Simulation summary

Compound & Space group & Method & Energy span from the hole-doping limit to the electron-doping limit [eV] \\
\hline
kesterite ZnCu₂SiTe₄ & - & derived from HSE06, and from the study of doping limits (r²SCAN+rVV10, against HSE06's band edges) & 0.53 \\
cubic GeSi₇ & P-43m, No. 215 & derived from HSE06, and from the study of doping limits (r²SCAN, against HSE06's band edges) & 3.78 \\
orthorhombic PtCa₃Sb₂ & Pnma, No. 62 & derived from HSE06, and from the study of doping limits (r²SCAN+rVV10, against HSE06's band edges) & 1.73 \\
Cd2SnGeP4 & I-4 & derived from HSE06, and from the study of doping limits (r²SCAN, against HSE06's band edges) & 1.39 \\
cubic Al₃InSb₄ & P-43m, No. 215 & derived from HSE06, and from the study of doping limits (r²SCAN+rVV10, against HSE06's band edges) & 2.05 \\
monoclinic TiS₃ & P2₁/m, No. 11 & derived from HSE06, and from the study of doping limits (r²SCAN+rVV10, against HSE06's band edges) & 2.76 \\
chalcopyrite SnCdP₂ & I-42d, No. 122 & derived from HSE06, and from the study of doping limits (r²SCAN, against HSE06's band edges) & 1.40 \\
orthorhombic Cd₃Mg₂Se₅ & Cmc2₁, No. 36 & derived from HSE06, and from the study of doping limits (r²SCAN+rVV10, against HSE06's band edges) & 2.82 \\
tetragonal Sn₂ZnCdAs₄ & I-4, No. 82 & derived from HSE06, and from the study of doping limits (r²SCAN+rVV10, against HSE06's band edges) & 1.09 \\
Ag4(SO4)Te & P213 & derived from HSE06, and from the study of doping limits (r²SCAN, against HSE06's band edges) & 1.48 \\
hexagonal Y2O2S & P-3m1 & derived from HSE06, and from the study of doping limits (r²SCAN, against HSE06's band edges) & 4.51 \\
SrGeSe2 & Pmc21 & derived from HSE06, and from the study of doping limits (r²SCAN, against HSE06's band edges) & 1.27 \\
Ag2ZnSiS4 & Pc & derived from HSE06, and from the study of doping limits (r²SCAN, against HSE06's band edges) & 1.49 \\
tetragonal In₂BaTe₄ & I422, No. 97 & derived from HSE06, and from the study of doping limits (r²SCAN+rVV10, against HSE06's band edges) & 1.50 \\
orthorhombic TaCuK₂S₄ & Fddd, No. 70 & derived from HSE06, and from the study of doping limits (r²SCAN, against HSE06's band edges) & 2.57 \\
orthorhombic Sn₂CaO₅ & Cmcm, No. 63 & derived from HSE06, and from the study of doping limits (r²SCAN, against HSE06's band edges) & 2.37 \\
hexagonal BaGe₃O₄ & P-62c, No. 190 & derived from HSE06, and from the study of doping limits (r²SCAN, against HSE06's band edges) & 1.18 \\
orthorhombic Cu₃Er₂RbSe₅ & Cmcm, No. 63 & derived from HSE06, and from the study of doping limits (r²SCAN+rVV10, against HSE06's band edges) & 0.85 \\
monoclinic BaSb₂Se₄ & P2₁/c, No. 14 & derived from HSE06, and from the study of doping limits (r²SCAN+rVV10, against HSE06's band edges) & 1.24 \\
Ag2CdSiTeSe3 & P1 & derived from HSE06, and from the study of doping limits (r²SCAN+rVV10, against HSE06's band edges) & 0.63 \\
CdAlON & Pca21 & derived from HSE06, and from the study of doping limits (r²SCAN, against HSE06's band edges) & 0.32 \\
orthorhombic Y₂Te₂S & Fddd, No. 70 & derived from HSE06, and from the study of doping limits (r²SCAN+rVV10, against HSE06's band edges) & 1.83 \\
rhombohedral HfIn₄Se₈ & R3m, No. 160 & derived from HSE06, and from the study of doping limits (r²SCAN+rVV10, against HSE06's band edges) & 0.78 \\
orthorhombic TaCu₃Te₂Se₂ & Cmm2, No. 35 & derived from HSE06, and from the study of doping limits (r²SCAN+rVV10, against HSE06's band edges) & 1.78 \\